Calculated properties

Q: What does DFT (r2SCAN) give for beta-TaON in P2<sub>1</sub>/c, no. 14?
A: The lattice thermal conductivity in its best direction at 300 K by the Boltzmann equation in r2SCAN is 25.20 W/(m K).

Task: estimate the r2SCAN+rVV10 result for Ag<sub>2</sub>BeGeTe<sub>4</sub> in I-4, no. 82.
Answer: lattice thermal conductivity in its best direction at 300 K by the Boltzmann equation in r2SCAN 1.71 W/(m K)

Task: estimate the DFT (r2SCAN) result for zinc-blende GaP in F-43m, no. 216.
Answer: lattice thermal conductivity in its best direction at 300 K by the Boltzmann equation in r2SCAN 102.25 W/(m K)

Q: What does DFT (r2SCAN) give for Ga8SbP7 in F-43m?
A: The lattice thermal conductivity in its best direction at 300 K by the Boltzmann equation in r2SCAN is 37.01 W/(m K).

Task: estimate the DFT (r2SCAN) result for monoclinic Cu<sub>2</sub>GeS<sub>3</sub>.
Answer: lattice thermal conductivity in its best direction at 300 K by the Boltzmann equation in r2SCAN 6.39 W/(m K)

Task: estimate the DFT (r2SCAN) result for AgIn<sub>3</sub>P<sub>2</sub>Te<sub>2</sub> in P-4m2, no. 115.
Answer: lattice thermal conductivity in its best direction at 300 K by the Boltzmann equation in r2SCAN 3.08 W/(m K)

Q: What does DFT (r2SCAN) give for mullite-type Bi<sub>2</sub>Al<sub>4</sub>O<sub>9</sub>?
A: The lattice thermal conductivity in its best direction at 300 K by the Boltzmann equation in r2SCAN is 9.48 W/(m K) and the rise in the lattice thermal conductivity in r2SCAN at 300 K with one isotope of each element is 0.4 %.

Task: estimate the r2SCAN+rVV10 result for CuIn<sub>2</sub>AsTe<sub>2</sub> in I-4m2, no. 119.
Answer: lattice thermal conductivity in its best direction at 300 K by the Boltzmann equation in r2SCAN 9.80 W/(m K)